Calculated properties

| Formula | Space group | Functional | Result |
|---|---|---|---|
| Sr2TcO4 | I4/mmm | DFT-LDA | ΔHf -2.71 eV/atom |
| HfTaCoSi2 | I-4m2 | DFT-LDA | density of states within about 0.2 eV of the Fermi energy 1.116 states/eV per atom; largest local magnetic moment (spin contribution) 0.000 μB |